First-principles data

TaMo (space group Pm-3m) / DFT-r2SCAN / density of states within about 0.4 eV of the Fermi energy: 0.682 states/eV per atom / Voigt–Reuss–Hill shear modulus: 74.70 GPa / VRH-averaged elastic modulus E: 203.1 GPa / enthalpy of mixing ΔH_mix with respect to pure Im-3m molybdenum and Im-3m tantalum: -198.0 meV/atom / Hill-averaged Poisson ratio: 0.360 / longitudinal wave speed cL in a polycrystal: 4.964 km s⁻¹